Simulation summary

Crystal; Space group; System; Theory; Strain normal to the (0001) plane [%]
ordered Sc0.5In0.5N; No. 156; biaxially strained by -0.75% in the (0001) plane; PBEsol; 0.970